Computed values

RPBE//rev-vdW-DF2 predicts that the reaction H2O* → OH* + H* on Rh(211) precovered with 1.7 hfac per nm² (1.78 nm² cell, hfac: hexafluoroacetylacetonate) (remark: the layer has a lower arrangement that the search missed; counts from the reactant's rearranged layer; the search may have missed a lower arrangement of the layer; any barrier to entering the layer is left out) has an energy of the transition state relative to the gas-phase reactant of 0.59 eV.